Calculated properties

WC run on (100) Sn8AuPt surface (space group C222), t_film = 12.9 Å (remark: doubtful: the cells may differ in a second way, such as a distortion that only some of them made, so their differences needn't come from the stated change) finished: work function Φ = 4.13 eV
PBE run on (11-20) NiRuGe4 surface (space group R-3m), t_film = 8.1 Å finished: work function Φ = 4.52 eV
PBEsol run on (110) AuLi3 surface (space group Fm-3m), t_film = 6.6 Å finished: work function Φ = 3.46 eV
PBEsol run on CrB-type CaSi (space group Cmcm), (001) surface, 13.5 Å film finished: work function Φ = 3.30 eV